Computed values

Within HSE06, the Al_Y-N_O associate in cubic yttrium sesquioxide (charge +2, spin 1/2, on the Y site with 6 O at a mean 2.28 Å, about C1 symmetry, nucleus: Y with 6 O at 2.19 to 2.54 Å, 3.47 Å from the atom with the most spin) (remark: the isotropic part lacks core polarization) is found to have a ⁸⁹Y hyperfine A-tensor eigenvalue of smallest magnitude of -3.79 MHz, an intermediate-magnitude principal value of the ⁸⁹Y hyperfine tensor of -3.80 MHz and a ⁸⁹Y principal hyperfine coupling constant (largest in magnitude) of -6.00 MHz.